compound	space group	system	functional	nearest-neighbour Ag–S distance, charge state 0 [angstrom]	displacement of Ag from the lattice site in charge state 0 [angstrom]	nearest-neighbour Ag–S distance, charge state -1 [angstrom]	displacement of Ag from the lattice site in charge state -1 [angstrom]
zinc-blende CdS	F-43m	Ag on Cd's site	r²SCAN	2.49	0.04	2.52	0.02